DFT results

When a thin (010)-oriented layer of OZr2 (ca. 8 Å thick, outermost zirconium exchanged for tin) is calculated with PBEsol+U, the calculated Eg is 0.00 eV.